{"compound": "amorphous Zr72N28", "method": "DFT-r2SCAN", "remark": "a learned potential made the glass", "density (d) [g/cc]": 6.425, "mean number of nearest neighbours": 10.7, "average bond length [angstrom]": 2.932, "energy of formation ΔE_f [eV/atom]": -0.873}
{"compound": "amorphous Ni0.5B0.25Ti0.25", "method": "DFT-r2SCAN", "remark": "a learned potential made the glass", "density (d) [g/cc]": 6.825, "mean number of nearest neighbours": 11.6, "average bond length [angstrom]": 2.458, "energy of formation ΔE_f [eV/atom]": -0.352}
{"compound": "amorphous Ge10Sb46Se44", "method": "r²SCAN+rVV10", "remark": "a learned potential made the glass", "density (d) [g/cc]": 5.351, "modulus of elasticity [GPa]": 23.9, "mean number of nearest neighbours": 2.75, "average bond length [angstrom]": 2.668, "energy of formation ΔE_f [eV/atom]": -0.0888}
{"compound": "amorphous Se0.6As0.4", "method": "r²SCAN+rVV10", "remark": "a learned potential made the glass", "density (d) [g/cc]": 4.395, "modulus of elasticity [GPa]": 15.1, "mean number of nearest neighbours": 2.40, "energy of formation ΔE_f [eV/atom]": -0.0329}
{"compound": "amorphous Ta50Nb35La15 oxide", "method": "r²SCAN+rVV10", "remark": "a learned potential made the glass", "density (d) [g/cc]": 6.288, "modulus of elasticity [GPa]": 80.5, "average cation coordination": 5.96, "average bond length [angstrom]": 2.067, "energy of formation ΔE_f [eV/atom]": -3.08}
{"compound": "amorphous Ni50Ta30B20", "method": "DFT-r2SCAN", "remark": "a learned potential made the glass", "density (d) [g/cc]": 12.07, "mean number of nearest neighbours": 11.8, "average bond length [angstrom]": 2.540, "energy of formation ΔE_f [eV/atom]": -0.232}
{"compound": "amorphous SiLaOxNy (Si:La = 78:22, O:N = 65:35)", "method": "r²SCAN+rVV10", "remark": "a learned potential made the glass", "density (d) [g/cc]": 3.647, "modulus of elasticity [GPa]": 103, "average cation coordination": 4.66, "average bond length [angstrom]": 1.975, "energy of formation ΔE_f [eV/atom]": -2.44}
{"compound": "amorphous SiLaOxNy (Si:La = 91:9, O:N = 12:88)", "method": "r²SCAN+rVV10", "remark": "a learned potential made the glass", "density (d) [g/cc]": 3.427, "modulus of elasticity [GPa]": 205, "average cation coordination": 4.28, "average bond length [angstrom]": 1.876, "energy of formation ΔE_f [eV/atom]": -1.34}
{"compound": "amorphous Si83B17 oxynitride with 63% N", "method": "r²SCAN+rVV10", "remark": "a learned potential made the glass", "density (d) [g/cc]": 2.719, "modulus of elasticity [GPa]": 173, "average cation coordination": 3.83, "average bond length [angstrom]": 1.672, "energy of formation ΔE_f [eV/atom]": -1.64}
{"compound": "amorphous B0.44Si0.39Ge0.17O1.78", "method": "r²SCAN+rVV10", "remark": "a learned potential made the glass", "density (d) [g/cc]": 2.286, "modulus of elasticity [GPa]": 38.2, "average cation coordination": 3.55, "average bond length [angstrom]": 1.550, "energy of formation ΔE_f [eV/atom]": -2.55}
{"compound": "amorphous Si15As5Te50S30", "method": "r²SCAN+rVV10", "remark": "a learned potential made the glass", "density (d) [g/cc]": 4.142, "modulus of elasticity [GPa]": 14.8, "mean number of nearest neighbours": 2.41, "average bond length [angstrom]": 2.456, "energy of formation ΔE_f [eV/atom]": -0.208}
{"compound": "amorphous S16Sb9Se75", "method": "r²SCAN+rVV10", "remark": "a learned potential made the glass", "density (d) [g/cc]": 4.099, "modulus of elasticity [GPa]": 12.4, "average bond length [angstrom]": 2.388, "energy of formation ΔE_f [eV/atom]": 0.0493}
{"compound": "amorphous N17Ni83", "method": "DFT-r2SCAN", "remark": "a learned potential made the glass", "density (d) [g/cc]": 8.199, "mean number of nearest neighbours": 11.1, "average bond length [angstrom]": 2.428, "energy of formation ΔE_f [eV/atom]": 0.161}
{"compound": "amorphous Zn53Ge30Sn17 oxide", "method": "r²SCAN+rVV10", "remark": "a learned potential made the glass", "density (d) [g/cc]": 5.369, "modulus of elasticity [GPa]": 90.4, "average cation coordination": 4.65, "average bond length [angstrom]": 1.945, "energy of formation ΔE_f [eV/atom]": -1.68}
{"compound": "amorphous Co45Fe39P16", "method": "DFT-r2SCAN", "remark": "a learned potential made the glass", "density (d) [g/cc]": 7.753, "mean number of nearest neighbours": 12.2, "average bond length [angstrom]": 2.528, "energy of formation ΔE_f [eV/atom]": -0.0844}
{"compound": "amorphous Sn55In45 oxide", "method": "r²SCAN+rVV10", "remark": "a learned potential made the glass", "density (d) [g/cc]": 6.721, "modulus of elasticity [GPa]": 124, "average cation coordination": 5.88, "average bond length [angstrom]": 2.114, "energy of formation ΔE_f [eV/atom]": -1.77}
{"compound": "amorphous Co45Fe29B26", "method": "DFT-r2SCAN", "remark": "a learned potential made the glass", "density (d) [g/cc]": 7.795, "mean number of nearest neighbours": 12.1, "average bond length [angstrom]": 2.400, "energy of formation ΔE_f [eV/atom]": -0.0125}
{"compound": "amorphous Si31Ti19Zr50", "method": "DFT-r2SCAN", "remark": "a learned potential made the glass", "density (d) [g/cc]": 5.519, "mean number of nearest neighbours": 11.9, "average bond length [angstrom]": 3.009, "energy of formation ΔE_f [eV/atom]": -0.488}
{"compound": "amorphous Ga51Ge29W20 oxide", "method": "r²SCAN+rVV10", "remark": "a learned potential made the glass", "density (d) [g/cc]": 4.854, "modulus of elasticity [GPa]": 58.4, "average cation coordination": 4.43, "average bond length [angstrom]": 1.833, "energy of formation ΔE_f [eV/atom]": -1.95}
{"compound": "amorphous Ti0.5La0.3Hf0.2O1.85", "method": "r²SCAN+rVV10", "remark": "a learned potential made the glass", "density (d) [g/cc]": 5.940, "modulus of elasticity [GPa]": 111, "average cation coordination": 6.44, "average bond length [angstrom]": 2.185, "energy of formation ΔE_f [eV/atom]": -3.59}
{"compound": "amorphous La54Nb36Ti10 oxide", "method": "r²SCAN+rVV10", "remark": "a learned potential made the glass", "density (d) [g/cc]": 5.518, "modulus of elasticity [GPa]": 81.5, "average cation coordination": 6.54, "average bond length [angstrom]": 2.285, "energy of formation ΔE_f [eV/atom]": -3.43}
{"compound": "amorphous Co16Fe57Nb11P16", "method": "DFT-r2SCAN", "remark": "a learned potential made the glass", "density (d) [g/cc]": 7.569, "mean number of nearest neighbours": 12.4, "average bond length [angstrom]": 2.611, "energy of formation ΔE_f [eV/atom]": -0.113}
{"compound": "amorphous Si54B35Mg11 oxide", "method": "r²SCAN+rVV10", "remark": "a learned potential made the glass", "density (d) [g/cc]": 2.182, "modulus of elasticity [GPa]": 51.8, "average cation coordination": 3.75, "average bond length [angstrom]": 1.608, "energy of formation ΔE_f [eV/atom]": -2.81}
{"compound": "amorphous B0.65Al0.35O1.5", "method": "r²SCAN+rVV10", "remark": "a learned potential made the glass", "density (d) [g/cc]": 2.225, "modulus of elasticity [GPa]": 56.6, "average cation coordination": 3.53, "average bond length [angstrom]": 1.560, "energy of formation ΔE_f [eV/atom]": -2.73}